{"formula": "surface reaction Ru(C2H5)(CO)2_ads → Ru(CO)2_ads + C2H5_ads over Ru(0001)", "xc": "harmonic transition-state theory on r²SCAN+rVV10//rev-vdW-DF2", "remark": "the same calculation in rev-vdW-DF2 missed its lab check on barriers", "log10 of the rate constant of the forward reaction in s⁻¹ at 200 °C": 3.6, "log10 of the rate constant of the forward reaction in s⁻¹ at 300 °C": 5.4, "log10 of the rate constant of the forward reaction in s⁻¹ at 400 °C": 6.6, "log10 of the reverse rate coefficient in s⁻¹ per surface site at 300 °C, for unit coverages of the reacting species": 4.7}
{"formula": "low-density non-crystalline InGaZnO4 (mass density 5.53 g/cm³)", "case": "O atom (bonded to 2 Ga and 1 Zn; 2.42 Å from the defect) at an O vacancy (charge 0; the missing O was bonded to 1 Ga and 2 Zn; nearest metals Ga at 1.4 Å, Zn at 1.8 Å, Ga at 2.9 Å, Zn at 3.1 Å and Ga at 3.8 Å)", "xc": "r2SCAN", "remark": "such values missed their lab check; a learned potential made the glass", "NQCC C_Q for ¹⁷O [MHz]": 4.13, "electric field gradient asymmetry parameter": 0.81}